With r2SCAN+rVV10, we obtain for monoclinic W3Se5S (C2/m) a formation energy of -0.66 eV/atom.
With GGA-PBEsol, we obtain for Ti10Ga3Sb3 (Fmm2) a volume of 16.8 Å³/atom.